Task: estimate the PBEsol on r2SCAN+rVV10 geometries result for anatase TiO2 with 1 Ti replaced by Hf in a supercell of 8 formula units ((101) film at -2% biaxial strain, space group Cm, the ideal anatase cell's axes) (remark: not checked against measurements).
Answer: average BEC of Ti along a 6.18 e, mean Ti BEC along b 6.64 e, average Born effective charge of Ti along the c axis 5.47 e, average BEC of Hf along a 5.68 e, mean Hf BEC along b 5.90 e and average Born effective charge of Hf along the c axis 5.69 e

Task: estimate the ωB97M-V//ωB97X-D3(BJ) result for gaseous SiOBr (name: bromooxosilicon).
Answer: AIE 9.05 eV

Q: What does r2SCAN+rVV10 on rescaled rev-vdW-DF2 geometries give for O in place of one W atom 4.4 Å below the W(110) surface (O relaxes off the site) (remark: the same calculation in rev-vdW-DF2 missed its lab check on pure metals)?
A: The O-for-W substitutional energy with μ(O) = E(H2O, gas) − E(H2, gas) and μ(W) = E(solid W) per atom is 3.42 eV.

Q: What does r2SCAN give for an O atom (bonded to 2 In and 1 Ga; 2.76 Å from the defect) at interstitial H (charge -1; as H on metal; nearest metals Zn at 1.7 Å, Zn at 1.7 Å, In at 3.0 Å, In at 3.2 Å and Ga at 3.3 Å) in amorphous In-Ga-Zn-O (In:Ga:Zn = 3:1:2) (remark: such values missed their lab check; a learned potential made the glass; the structure isn't a minimum in HSE06; usually not the lowest form at this charge; includes a lasting rearrangement of the glass)?
A: The ¹⁷O quadrupole coupling C_Q (eQV_zz/h) is 6.56 MHz and the quadrupolar asymmetry parameter ηQ is 0.42.

Q: What does RPBE ΔSCF on r2SCAN+rVV10 geometries give for an N atom (in N2; bonded to N) of reacted N2O (split into N2 (on Co) and O (on Co)) on bare Co(0001) surface (coverage 1.19 per nm²) (remark: other products may be lower)?
A: The N 1s core-level binding energy relative to EF (calibrated against one experimental peak) is 398.78 eV.

Task: estimate the ωB97X-D3(BJ) result for gaseous TeCl(NEtMe)⁺ (doublet, cation of: chloro(ethylmethylamido)tellurium) (remark: the ion is at best metastable).
Answer: Hirshfeld charge of the tellurium atom 0.60 e, Hirshfeld charge of the chlorine atom 0.01 e, q_Hirshfeld(NEtMe) 0.39 e, Hirshfeld spin on Te 0.45, Hirshfeld spin on Cl 0.05 and Hirshfeld spin population on the NEtMe ligand 0.51

Q: What does RPA@PBEsol//r2SCAN+rVV10 give for N adatom on clean Ru(0001) (coverage 0.99 per nm²)?
A: The adsorption energy (negative if bound) is -5.63 eV.

Task: estimate the ωB97M-V//ωB97X-D3(BJ) result for HOCO⁻ formation through loss of neutral OH in DEA to gaseous CO(OH)2 (parent molecule: carbonic acid) (remark: not checked against measurements).
Answer: 0 K thermochemical threshold energy 3.30 eV